Simulation summary

Crystal  Symmetry  Case  Functional  Remark  Result
BaBiBS$_{4}$  No. 12  -  LAK  doubtful: it includes the strain energy of another functional's geometry  energy of formation -1.1 eV per atom
Mo3W3Si2  R32  +2% biaxial strain in the (0001) plane, other dimensions held  DFT-r2SCAN  -  mean distance to the nearest neighbour 2.550 Å; shortest distance from W to its first shell of neighbours 2.482 Å; longest distance from W to its first shell of neighbours 3.059 Å
La$_{2}$YO$_{2}$  No. 139  -  DFT-r2SCAN  -  lattice constant a 4.052 Å; lattice constant c 17.95 Å; density 4.494 g/cm³; mean distance to the nearest neighbour 2.703 Å; shortest distance from Y to its first shell of neighbours 4.052 Å; longest distance from Y to its first shell of neighbours 4.345 Å
Rb2Sn2AsBi  P3m1  -  SevenNet-l3i5 (machine-learned potential)  without LO-TO splitting  top optical phonon 153 cm⁻¹
W5Co  Cmmm  -  BEEF-vdW  -  net moment 0.3 μB per atom
Mg4Pd3Cu  Cmmm  -  DFT-PBEsol  -  calculated band gap 0.0 eV
NbNi$_{6}$Ge$_{6}$  No. 191  -  DFT-r2SCAN  without LO-TO splitting  top optical phonon 354 cm⁻¹
selenium trioxide  No. 114  -  TASK  -  calculated band gap 3.8 eV